Calculated properties

When the reaction Ru(C2H5)Cp(CO)2* → Ru(C2H5)Cp(CO)* + CO* on Ru(0001) precovered with 7.5 H per nm² (surface cell area 1.59 nm²) is calculated with harmonic transition-state theory on RPBE//rev-vdW-DF2 (remark: may be too fast, as any rise to the separated fragments isn't counted), the log10 of the forward rate constant in s⁻¹ at 200 °C is 13.0, the log10 of the forward rate constant in s⁻¹ at 300 °C is 13.1, the log10 of the forward rate constant in s⁻¹ at 400 °C is 13.1 and the log10(s_r) at 300 °C, with s_r the reactive sticking coefficient without blocking by the layer is -6.4.

We ran harmonic transition-state theory on rev-vdW-DF2 on the MoH(a) → Mo(a) + H(a) dissociation step on the Mo(110) facet (remark: this method missed its lab check on barriers) and found that its log10 of the forward rate constant in s⁻¹ at 200 °C is 11.9, its log10 of the forward rate constant in s⁻¹ at 300 °C is 12.1, its log10 of the forward rate constant in s⁻¹ at 400 °C is 12.3 and its log10 of the reverse rate constant in s⁻¹ at 300 °C, per site at unit coverages is 10.6.

When the reaction Rh(CH2CHCHCH2)* + O* → Rh* + CH2CHCHCH2O* on Rh(111) is calculated with harmonic transition-state theory on RPBE//rev-vdW-DF2 (remark: the saddle is only one stage's, and another may be higher; DFT didn't follow the whole path), the log10(k_f/s⁻¹) at 200 °C, per site at unit coverages is -6.3, the log10(k_f/s⁻¹) at 300 °C, per site at unit coverages is -3.1, the log10(k_f/s⁻¹) at 400 °C, per site at unit coverages is -0.8 and the log10 of the reverse rate constant in s⁻¹ at 300 °C, per site at unit coverages is 5.7.